formula  space group  case  method  mean CLTE, 300 K to 800 K (MD, universal potential) [10⁻⁶/K]  thermal expansion anisotropy (max − min over the cell axes) from 300 K to 800 K in MD with a universal interatomic potential [10⁻⁶/K]
Pd3Pb2S2  Imma  temperature: 800  PET-MAD  17.7  30.8